First-principles data

Crystal; Case; Functional; Remark; ¹⁷O quadrupolar coupling constant C_Q [MHz]
a-InGaZnO4 (low density, 5.24 g/cc); "O atom (bonded to 2 In and 1 Zn; 3.83 Å from the defect) at interstitial H (charge -1; as a hydroxyl; nearest metals Zn at 2.4 Å, Zn at 2.4 Å, Ga at 2.7 Å, In at 3.0 Å and Zn at 3.4 Å)"; LAK on r²SCAN geometries; "such values missed their lab check; a learned potential made the glass; metals trap two of the electrons, and in HSE06 such forms are almost never as stable as charge +1; includes a lasting rearrangement of the glass"; 4.01